We ran HSE06 hybrid DFT on trigonal Ga<sub>5</sub>AlN<sub>3</sub>As<sub>3</sub> [P31m, No. 157] and found that its theoretical E<sub>gap</sub> is 0.0 eV.
When v<sub>Cd</sub><sup>0</sup> in trigonal CsRbCdHgSb<sub>2</sub> [P3m1, No. 156] (24-atom supercell, elemental reference states) is calculated with r2SCAN meta-GGA (remark: doubtful), the formation energy E<sub>f</sub> is 1.7 eV.
We ran HSE06 hybrid DFT on C<sub>i</sub><sup>0</sup> in tetragonal KBC<sub>4</sub>N<sub>4</sub> [I4<sub>1</sub>/a, No. 88] (40-atom supercell, elemental reference states) (remark: doubtful: it includes the strain energy of another functional's geometry) and found that its formation energy E<sub>f</sub> is 2.6 eV.
We ran vdW-DF-cx on the (1 1 0) cubic potassium mercury thallium telluride KHgTlTe surface [F-43m, No. 216] (film thickness 8.5 Å) (remark: doubtful: the cells may differ in a second way, such as a distortion that only some of them made, so their differences needn't come from the stated change) and found that its theoretical E<sub>gap</sub> is 0.9 eV.
When an atomically thin sheet of monoclinic Mo<sub>2</sub>SeTe<sub>3</sub> [Pm, No. 6] (3 layers thick) is calculated with rVV10, the cleaving energy is 0.4 J/m2.
We ran r2SCAN meta-GGA on trigonal MgCd<sub>5</sub>S<sub>4</sub>Te<sub>2</sub> [P3m1, No. 156] and found that its theoretical largest energy gap near the Fermi level is 0.374 eV and its theoretical highest occupied to lowest unoccupied eigenvalue gap is 0.374 eV.
We ran HSE06 hybrid DFT on v<sub>Au</sub><sup>0</sup> in monoclinic Sr-Au-In compound Sr<sub>2</sub>AuIn<sub>3</sub> [Cm, No. 8] (supercell size: 24 atoms) and found that its density of states within about 0.4 eV of the Fermi energy is 0.390 states/eV per atom.
We ran HSE06 hybrid DFT on the (1 1 0) cubic cesium technetium bromide Cs<sub>2</sub>TcBr<sub>6</sub> surface [Fm-3m, No. 225] (film thickness 7.4 Å) and found that its WF is 5.8 eV.
We ran DFT (PBEsol) on hexagonal vanadium iron silicide V<sub>2</sub>Fe<sub>3</sub>Si [P6<sub>3</sub>/mmc, No. 194] and found that its net magnetic moment μ is 0.8 μB per atom.
We ran WC on v<sub>Ti</sub><sup>0</sup> (6-fold site) in rhombohedral titanium niobium aluminum carbide Ti<sub>3</sub>Nb<sub>2</sub>Al<sub>2</sub>C<sub>3</sub> [R-3m, No. 166] (40-atom supercell, elemental reference states) (remark: doubtful: it includes the strain energy of another functional's geometry) and found that its formation energy E<sub>f</sub> is 7.1 eV.
We ran HSE06 hybrid DFT on La<sub>Ni</sub><sup>0</sup> (site 1 of 3) in tetragonal lanthanum nickel silver phosphide La<sub>2</sub>Ni<sub>4</sub>AgP<sub>3</sub> [P-4m2, No. 115] (supercell size: 30 atoms) and found that its density of states within about 0.4 eV of the Fermi energy is 0.289 states/eV per atom.
We ran DFT (PBEsol) on InBiTe2 [R3m] and found that its theoretical E<sub>gap</sub> is 0.0 eV.
We ran HSE06 hybrid DFT on hexagonal Y-Zr compound YZr<sub>11</sub> [P6/mmm, No. 191] and found that its density of states within about 0.4 eV of the Fermi energy is 0.882 states/eV per atom.
When Hg<sub>i</sub><sup>0</sup> in triclinic cadmium mercury telluride CdHg<sub>6</sub>Te<sub>7</sub> [P1, No. 1] (supercell size: 28 atoms) is calculated with HSE06 hybrid DFT, the theoretical largest energy gap near the Fermi level is 0.277 eV and the theoretical highest occupied to lowest unoccupied eigenvalue gap is 0.277 eV.
We ran optB88-vdW on Pt<sub>Pd</sub> in monoclinic Sr-Pd-Al compound SrPd<sub>4</sub>Al<sub>8</sub> [C2/m, No. 12] (1/8 substitution) and found that its density of states within about 0.4 eV of the Fermi energy is 0.286 states/eV per atom.
When v<sub>Ta</sub><sup>0</sup> (12-fold site) in tetragonal tantalum antimonide Ta<sub>5</sub>Sb<sub>4</sub> [I4/m, No. 87] (antimony-rich, 27 atoms/cell) is calculated with r2SCAN+SOC (remark: doubtful: it includes the strain energy of another functional's geometry), the formation energy E<sub>f</sub> is 3.0 eV.